{"formula": "amorphous InGaZnO4 of low density (5.53 g/cm³)", "case": "O atom (neighbours Ga at 1.84 Å (which has 4 O), Ga at 1.85 Å (4 O), Zn at 2.05 Å (5 O); 3.44 Å from the defect) at an O vacancy (charge 0; the missing O was bonded to 2 In and 1 Ga; nearest metals In at 1.5 Å, In at 2.0 Å, Ga at 2.9 Å, Ga at 3.2 Å and In at 3.2 Å)", "xc": "r2SCAN meta-GGA", "remark": "not checked against measurements; a learned potential made the glass; with the core hole its sign may differ", "O 1s BE shift (initial state only) vs. mean O BE of the defect-free film [eV]": -0.17, "initial-state chemical shift of the O 1s XPS binding energy from the same atom's defect-free value [eV]": 0.33}
{"formula": "amorphous In-Ga-Zn-O (In:Ga:Zn = 2:1:2)", "case": "O atom (bonded to 2 In and 2 Ga; 3.18 Å from the defect) at interstitial H (charge -1; as a hydroxyl; nearest metals Zn at 2.4 Å, Ga at 2.5 Å, Ga at 2.6 Å, In at 2.8 Å and Ga at 2.8 Å)", "xc": "r2SCAN meta-GGA", "remark": "not checked against measurements; a learned potential made the glass; the structure isn't a minimum in HSE06; it may ionize in a larger cell; metals trap two of the electrons, and in HSE06 such forms are almost never as stable as charge +1; includes a lasting rearrangement of the glass; without the cell's charged background, about 0.2 eV higher per unit of positive charge; with the core hole its sign may differ", "O 1s BE shift (initial state only) vs. mean O BE of the defect-free film [eV]": -0.30, "initial-state chemical shift of the O 1s XPS binding energy from the same atom's defect-free value [eV]": 0.18}